DFT results

Formula	Symmetry	System	Method	Remark	Result
WCo2Ni	-	(100) film, about 9 Å thick ({110} on the underlying tetragonal axes), with Ir for the outermost Co	PBEsol	-	work function 5.17 eV
CuAlGe	F4̄3m	neutral copper-on-germanium antisite defect, pure-element reservoirs, 24-atom supercell	MACE-MPA-0 (machine-learned potential)	-	defect formation energy 0.03 eV
Ni₂Ge₃O₈	C2/m	(110)-oriented surface, film 4.9 angstroms in thickness	PBEsol	-	net moment 0.31 μB per atom
HfZr2Ti5N4	Pmm2	Sn substituting for Ti (site 4 of 4), 1 in 15	HSE06	-	density of states within about 0.4 eV of the Fermi level 0.373 states/eV per atom
Y₃ScO₆	R3̄	vanadium on the scandium site (site 1 of 2), sublattice concentration 1/4	r2SCAN	-	net spin moment of the cell 2 μB; largest spin moment on one atom 1.616 μB
TiAgZn₆	P4/mmm	-	r2SCAN	-	lattice constant a 4.075 Å; lattice constant c 7.084 Å
NbReS₄	P1̄	ultrathin sheet, 2 layers thick	rVV10	-	work function 5.86 eV
BeZnHg₃Te₅	P1	-	r2SCAN	-	mean electron mass 0.06 electron masses
NaBa2RuO6	Fm-3m	(110) surface, 5.8 Å film	PBEsol	-	net moment 0.10 μB per atom
Sc2Sb2Se3Te3	Cm	-	r2SCAN+D3(BJ)	-	energy of formation -0.86 eV per atom
Ru6GeSi5	Pmmm	neutral Si vacancy (site 1 of 3), 24-atom cell, from the pure elements	PET-OMat-S (machine-learned potential)	-	defect formation energy 1.63 eV
Sn₂S₃Se	P3m1	aluminum on the tin site (next to 6 S), sublattice concentration 1/8	r2SCAN+rVV10	doubtful: it includes the strain energy of another functional's geometry	substitution energy -0.36 eV
orthorhombic tantalum(V) nitride	-	tin on the tantalum site (site 2 of 2), sublattice concentration 1/18	r2SCAN+D3(BJ)-ATM	doubtful: it includes the strain energy of another functional's geometry	substitution energy 5.97 eV
Y₅PdCu₄	P4/mmm	-	HISS	-	density of states within about 0.2 eV of the Fermi level 0.490 states/eV per atom
Ba₄In₂TeSe₇	P1	-	PBEsol	doubtful: the cell and its end members may not have kept one structure	energy of mixing from Ba2InTe4 and Ba2InSe4 in the P21/m structure -5.224 meV/atom
Ni₂Pd₂Au₃In₂	Cm	-	SOGGA	-	density of states within about 0.4 eV of the Fermi level 0.566 states/eV per atom; energy of mixing from Pd4Au3In2 and Ni4Au3In2 in the C2/m structure 21.77 meV/atom
In₂PAs	Pmn2₁	(010)-oriented surface, film 17.0 angstroms in thickness	MGGAC	-	ionization potential 5.56 eV
VPt₄SSe₉	P3m1	neutral platinum-on-selenium antisite defect (site 9 of 9), 45 atoms per supercell	rMS-RPBEl	-	density of states within about 0.4 eV of the Fermi level 0.239 states/eV per atom; spin polarisation near the Fermi level 42.79 %; net spin moment of the cell 3.968 μB; largest spin moment on one atom 1.625 μB
Ag3NO3Se	R3c	Mn substituting for Ag, 1 in 12	PBEsol	-	substitution energy -0.61 eV
In₅Ga₂P₅As₂	Imm2	antimony on the arsenic site (next to 4 In), sublattice concentration 1/4	PET-OMAD-S+D3(BJ) (machine-learned potential)	-	substitution energy 0.55 eV
LaMn₆Sn₄Ge₂	P6/mmm	-	MACE-MPA-0 (machine-learned potential)	-	bulk modulus 79 GPa
Sr₂Ga₂Ge	C2/m	neutral germanium vacancy, pure-element reservoirs, 30-atom supercell	r2SCAN+D3(BJ)-ATM+SOC	doubtful: it includes the strain energy of another functional's geometry	defect formation energy 2.29 eV
HfZrV₂S₈	C2/m	ultrathin sheet, 1 monolayer	rVV10	-	net moment 0.17 μB per atom
TlHgInBr5Cl	P1	-	r2SCAN	-	mean distance from Br to its 2 nearest neighbours 2.767 Å